DFT results

| Crystal | Symmetry | experiment | Theory | Calculated energy band gap [eV] |
|---|---|---|---|---|
| monoclinic Co4Zr2HfAs4 | Pm, #6 | - | r2SCAN | 0.00 |
| monoclinic V2AgO6 | C2/c, #15 | - | HSE06 | 1.79 |
| triclinic MoCuF6 | P-1, #2 | - | HSE06 | 2.18 |
| rhombohedral Sn2Mg3 | R-3c, #167 | - | r2SCAN | 0.00 |
| rhombohedral InCeBa3S6 | R-3c, #167 | - | HSE06 | 3.15 |
| Cs3LiPa2Se6 | C2/m | - | HSE06 | 2.23 |
| tetragonal In5IrRh4 | P4/mmm, #123 | - | HSE06 | 0.00 |
| orthorhombic AgScSi | Pnma, #62 | - | r2SCAN | 0.00 |
| cubic AlLaF6 | Fm-3m, #225 | - | HSE06 | 9.27 |
| trigonal InZnAgF6 | P-31c, #163 | - | HSE06 | 3.57 |
| trigonal HgYRbCl6 | P-31c, #163 | - | r2SCAN+rVV10 | 3.35 |
| orthorhombic C3H4N2S | Pbca, #61 | - | HSE06 | 4.27 |
| monoclinic PbSeO3 | P2_1/c, #14 | PbSeO3 (P21/m): band gap = 3.17 eV | r2SCAN | 3.76 |
| Pb2Hf3S8 | C2/m | - | r2SCAN+rVV10 | 1.44 |
| monoclinic PuCe2SrAs4 | P2/m, #10 | - | HSE06 | 0.00 |
| tetragonal Ir2SrSi2 | P4/nmm, #129 | - | r2SCAN | 0.00 |
| orthorhombic LiH2PO4 | Pna2_1, #33 | - | HSE06 | 7.55 |
| monoclinic FeO3 | C2/m, #12 | - | HSE06 | 2.76 |
| orthorhombic AlLiSbS4 | Imma, #74 | - | HSE06 | 0.00 |
| Cs2Li4BiAs | Pmm2 | - | HSE06 | 0.93 |
| monoclinic Cs3Ge2BO7 | C2/c, #15 | - | HSE06 | 5.57 |
| K2ZnZr2F12·6H2O | P21/c | - | r2SCAN | 5.99 |
| cubic Bi4Pt3Sr3 | I-43d, #220 | - | r2SCAN+rVV10 | 0.00 |
| Cs2PuBr4F2 | C2/m | - | HSE06 | 2.34 |